{"compound": "Sc3PdNi2 (110) surface", "space_group": "No. 123", "system": "4.5 Å thick film", "method": "r2SCAN+rVV10", "work function Φ [eV]": 3.35}
{"compound": "RuRh2Co2Al5 (010) surface", "space_group": "No. 8", "system": "6.2 Å thick film", "method": "DFT-PBEsol", "work function Φ [eV]": 4.84}
{"compound": "ZrMoN (100) surface", "space_group": "No. 129", "system": "4.8 Å thick film", "method": "DFT-PBEsol", "work function Φ [eV]": 3.59}
{"compound": "Ti4CoZn3 (110) surface", "space_group": "No. 123", "system": "10.7 Å thick film", "method": "HSEsol", "remark": "doubtful", "work function Φ [eV]": 4.13}
{"compound": "SrMgPd2 (11-20) surface", "space_group": "No. 166", "system": "4.5 Å thick film", "method": "DFT-PBEsol", "work function Φ [eV]": 3.74}
{"compound": "MnRh2Al", "space_group": "Fm-3m", "system": "(110) surface, 4.2 Å film", "method": "DFT (LDA)", "work function Φ [eV]": 4.81}
{"compound": "NbCoCuIn", "space_group": "F-43m", "system": "(110) surface, 10.8 Å film", "method": "DFT-HSE06", "work function Φ [eV]": 4.40}
{"compound": "ZrCuGa (110) surface", "space_group": "No. 216", "system": "12.5 Å thick film", "method": "DFT (LDA)", "work function Φ [eV]": 4.14}
{"compound": "Ta2MoCo (110) surface", "space_group": "No. 123", "system": "4.5 Å thick film", "method": "vdW-DF-C09", "work function Φ [eV]": 4.16}
{"compound": "TiNb2Mo3", "space_group": "P4/mmm", "system": "(101) surface, 12.0 Å film", "method": "r2SCAN+SOC", "work function Φ [eV]": 3.63}
{"compound": "Ag2AsSe3", "space_group": "Imm2", "system": "(010) surface, 6.0 Å film", "method": "DFT-r2SCAN", "remark": "doubtful", "work function Φ [eV]": 5.40}
{"compound": "SrAg4 (100) surface", "space_group": "No. 139", "system": "8.6 Å thick film", "method": "v2-sregTM", "work function Φ [eV]": 3.45}
{"compound": "HfTa2TiSe8", "space_group": "No. 8", "system": "two-dimensional (2D) nanosheet, 1-layer slab", "method": "rVV10", "work function Φ [eV]": 5.10}
{"compound": "BaNi3 (11-20) surface", "space_group": "No. 166", "system": "6.1 Å thick film", "method": "HISS", "remark": "doubtful", "work function Φ [eV]": 2.70}
{"compound": "ordered W0.5Mo0.5Ru3 (10-10) surface", "space_group": "No. 164", "system": "9.4 Å thick film", "method": "DFT-r2SCAN", "work function Φ [eV]": 4.39}
{"compound": "Co4NiCu (11-20) surface", "space_group": "No. 156", "system": "3.7 Å thick film", "method": "DFT-HSE06", "remark": "doubtful: the run may have ended in a false, metastable or unconverged electronic or spin state", "work function Φ [eV]": 4.04}
{"compound": "SrCa4Mg", "system": "(110) film, about 8 Å thick (on the ordered crystal's own axes), with La for the outermost Ca", "method": "DFT-HSE06", "work function Φ [eV]": 2.82}
{"compound": "Y2RhSn (010) surface", "space_group": "No. 11", "system": "7.7 Å thick film", "method": "DFT-HSE06", "work function Φ [eV]": 3.33}
{"compound": "Ta2W3", "system": "(001) thin film, parent-cubic {100} orientation, thickness of about 8 Å, with replacement of the outermost tungsten by molybdenum", "method": "DFT-r2SCAN", "work function Φ [eV]": 3.75}
{"compound": "Ba3Ga4Si2", "space_group": "C2/m", "system": "(110) surface, 12.1 Å film", "method": "DFT-r2SCAN", "work function Φ [eV]": 3.13}
{"compound": "MgNb2Rh3 (110) surface", "space_group": "No. 123", "system": "6.2 Å thick film", "method": "DFT-PBEsol", "work function Φ [eV]": 4.54}
{"compound": "AuIn4Sb (11-20) surface", "space_group": "No. 166", "system": "4.6 Å thick film", "method": "r2SCAN+SOC", "remark": "doubtful", "work function Φ [eV]": 4.26}
{"compound": "LaRu2Si2N", "space_group": "I4/mmm", "system": "(100) surface, 4.1 Å film", "method": "DFT-r2SCAN", "work function Φ [eV]": 4.21}
{"compound": "RuRhTe4 (010) surface", "space_group": "No. 14", "system": "12.8 Å thick film", "method": "DFT-PBEsol", "work function Φ [eV]": 4.55}
{"compound": "Ti2MoMn3 (110) surface", "space_group": "No. 123", "system": "8.3 Å thick film", "method": "WC", "work function Φ [eV]": 4.27}
{"compound": "LaNiCuAl2 (100) surface", "space_group": "No. 129", "system": "8.4 Å thick film", "method": "rMS-RPBEl", "work function Φ [eV]": 3.56}
{"compound": "TaWS3Se", "space_group": "No. 6", "system": "two-dimensional (2D) nanosheet, 1-layer slab", "method": "r2SCAN+D3(BJ)", "remark": "doubtful", "work function Φ [eV]": 5.67}
{"compound": "Mg2PtAg3O6", "system": "(010) thin film, film thickness ca. 14 Å, Miller–Bravais indices {11-20} in the underlying hexagonal lattice", "method": "HISS", "work function Φ [eV]": 5.78}
{"compound": "Mg4Rh5Ge (110) surface", "space_group": "No. 123", "system": "6.5 Å thick film", "method": "DFT-r2SCAN", "work function Φ [eV]": 4.38}
{"compound": "Pd8Si2P (110) surface", "space_group": "No. 12", "system": "11.6 Å thick film", "method": "HSEsol", "work function Φ [eV]": 4.58}
{"compound": "ScHfIr2 (110) surface", "space_group": "No. 123", "system": "8.8 Å thick film", "method": "HISS", "work function Φ [eV]": 4.37}
{"compound": "Hf3SiN", "space_group": "Cmcm", "system": "(110) surface, 6.4 Å film", "method": "r2SCAN+SOC", "work function Φ [eV]": 3.57}